Calculated properties

crystal  space group  method  result
Cr1 H3  Pm$\bar{3}$n  PBE  theoretical density 4.50 g/cm³; formation energy with respect to competing phases 297 meV atom⁻¹; atomization energy per atom 2.44 eV per atom; DOS(E$_{F}$) 0.35 per eV per atom
PbAs2O6  P-31m  r²SCAN  formation energy from the elements -1.39 eV per atom